DFT results

| compound | space group | case | method | remark | result |
|---|---|---|---|---|---|
| the intermediate in the aqueous cleavage of the Ge-Si bond of Ge(SiH3)(OH)2-SiH3 (a cluster model of SiGe) by F⁻ | - | 6 further explicit waters, etchant at 1 mol/L, direct path with no adduct; at this point: with the bond broken and a new group on the center | ωB97M-V/SMD//B3LYP-D4 | - | intrinsic atomic orbital charge on the central Ge 1.35 e; intrinsic atomic orbital charge on the leaving Si -0.26 e; Ge-F Wiberg bond order (new bond) 0.59 |
| reaction Al(CH3)3* → Al(CH3)2* + CH3* on Al-terminated θ-CuAl2(001) precovered with 1.6 hfac per nm² | - | 1.83 nm² cell, hfac: hexafluoroacetylacetonate | RPBE//rev-vdW-DF2 | the barrier may be far too high, as the path may not begin at the reactant's lowest pose; the surface itself rearranges; the layer rearranges into a higher form than its reference, and a lower one may exist | energy of the transition state relative to the gas-phase reactant 0.63 eV |
| Cu-Au compound Cu3Au | Pm-3m, cubic | superlattice extrinsic stacking fault (SESF) on (111), two neighbouring planes each slipped by 1/3[-1-12] | PBEsol on r2SCAN geometries | the same calculation in r2SCAN missed its lab check | fault energy 49.2 mJ/m² |
| methylated amorphous SiO2 as a model for SiOCH, with 2.8 Si–CH3 nm⁻² and 1.4 OH nm⁻² | - | reaction Ru(chd)(CO)3 → Ru(chd)(CO)2* + CO (Ru(chd)(CO)3 = tricarbonyl(1,3-cyclohexadiene)ruthenium) at a full inhibitor layer of bis(dimethylamino)dimethylsilane (bound by SiMe2(NMe2)2 + H* → SiC4H12N* + C2H7N; 0.7 per nm²), 1.45 nm² slab cell, gas phase at 10 Pa | transition-state theory on HSE06-D3(BJ)//r2SCAN+rVV10 | not checked against measurements; a spectator ligand has slipped on or left its metal; from a constrained structure, not a true saddle; one patch of a glass that a learned potential made; the constraint may raise the top; the slab may have a lower form; the true top may be higher; with estimated vibrations | log10 of the net rate per site in s⁻¹, ignoring competing reactions (150 °C) -21.1; log10 of the net rate per site in s⁻¹, ignoring competing reactions (250 °C) -17.4; log10 of the net rate per site in s⁻¹, ignoring competing reactions (350 °C) -14.8 |
| ordered Ga0.125Al0.875N | Cm, monoclinic | point defect Er_Ga, alloy with an ordered atomic arrangement | r2SCAN with HSE06 band edges + a polaron self-interaction correction | such peaks were too low in GaN | emission peak if radiative (electron capture at charge +1) 4.20 eV |
| amorphous In-Ga-Zn oxide (In:Ga:Zn = 1:1:2) | - | Zn atom (bonded to 5 O at 1.90 to 2.19 Å), defect-free, quenched sample 4 | DFT (r2SCAN) | such values missed their lab check; a learned potential made the glass | quadrupole coupling C_Q of ⁶⁷Zn -23.6 MHz; field-gradient asymmetry η 0.37 |
| Ni_3 on single-layer MoS2 | - | most stable structure that is 3D or stands on the surface | r2SCAN+rVV10 | - | shortest Ni-Ni distance within the cluster 2.34 Å; shortest distance to a surface S atom 2.09 Å; net Bader charge on the cluster 0.70 e; net Hirshfeld spin moment on the cluster 2.0 μB; adhesion energy against the free cluster frozen in this shape (positive if bound) 5.00 eV |
| MeOH adsorbed on fluorinated rutile TiO2(110), with 5.2 terminal F and 5.2 bridging F per nm² | - | intact molecule, surface coverage 0.87 nm^-2 | r2SCAN+rVV10 | the surface is metastable, as it has a lower form | shortest bond from adsorbate O to surface Ti 2.18 Å; shortest hydrogen bond (O-H···F, from the adsorbate's H to the acceptor) 1.71 Å; largest change in O-H bond length on adsorption 0.021 Å; largest change in C-O bond length on adsorption 0.019 Å; largest change in C-H bond length on adsorption -0.007 Å |
| SiMe3(NH2) adsorbed on bare Cu(111) | - | intact molecule, surface coverage 1.14 nm^-2 | rev-vdW-DF2 | - | shortest bond from adsorbate N to surface Cu 2.15 Å |
| amorphous Ga-Zn mixed oxide with a molar Ga-to-Zn ratio of 5:1 | - | Ga atom (bonded to 4 O; to 5 O without the defect; 2.30 Å from the defect) at interstitial H (charge +1; as a hydroxyl; nearest metals Ga at 2.3 Å, Ga at 2.4 Å, Ga at 2.5 Å, Ga at 2.5 Å and Ga at 3.1 Å) | DFT (r2SCAN) | not checked against measurements; a learned potential made the glass; without the cell's charged background, about 0.2 eV higher per unit of positive charge; with the core hole its sign may differ | initial-state Ga 1s binding-energy shift (relative to its element's mean in the defect-free film) 0.29 eV; initial-state Ga 1s binding-energy shift (relative to the same atom without the defect) 0.10 eV |
| reaction of adsorbed N(CH3)2 with adsorbed NH3 to form adsorbed HN(CH3)2 and NH2 on Mo(111) | - | - | r2SCAN+rVV10//rev-vdW-DF2 | the same calculation in rev-vdW-DF2 missed its lab check | activation barrier from the separately adsorbed reactants 0.83 eV |
| amorphous 1:2:1 indium-gallium-zinc oxide | - | O atom (bonded to 1 In and 2 Ga; 3.67 Å from the defect) at an O vacancy (charge +2; the missing O was bonded to 1 Ga and 3 Zn; nearest metals Zn at 2.2 Å, Zn at 2.4 Å, Ga at 2.7 Å, Zn at 2.9 Å and In at 3.5 Å) | HSE06 on r2SCAN geometries | such values missed their lab check; a learned potential made the glass | quadrupole coupling C_Q of ¹⁷O 6.22 MHz |
| S segregated at the Σ5 (310)[001] symmetric tilt grain boundary in fcc Ir | - | Ir-site substitution at the loosest site, GB area per solute 0.94 nm² | DFT (r2SCAN) | this method missed its lab check | segregation energy from a substitutional site in bulk Ir (negative if bound) -1.49 eV |
| one Sn atom on free-standing monolayer 1T-ZrS2 with two S vacancies, one in each face and as close as they can be | - | - | r2SCAN+rVV10 | not checked against measurements; may not be converged; the empty opening is metastable; assumes that the spin changes freely | barrier to pass through the sheet from where it lands 0.58 eV |
| bare (100) face of TiN | - | reaction RuO4 → RuO4* (between the inhibitors) at a full inhibitor layer of acetylacetone (enol) (bound by Hacac → C5H7O2* + ½ H2; 3.4 per nm²), 1.78 nm² periodic slab model | r2SCAN+rVV10 | not checked against measurements; its electronic state is in doubt; the adsorbed precursor is ionized, so this holds only at about one per cell; the top may be a constrained point on the way into the layer | activation barrier (from the adsorbed state) 0.77 eV |
| InGaZnO4 (amorphous) | - | O atom (bonded to 2 In, 1 Ga and 1 Zn; to 2 In and 1 Ga without the defect; 3.44 Å from the defect) at an O vacancy (charge 0; the missing O was bonded to 3 In and 1 Ga; nearest metals In at 1.5 Å, In at 2.1 Å, Ga at 2.5 Å, In at 2.8 Å and Ga at 3.5 Å) | DFT (r2SCAN) | such values missed their lab check; a learned potential made the glass | quadrupole coupling C_Q of ¹⁷O 2.95 MHz; field-gradient asymmetry η 0.67 |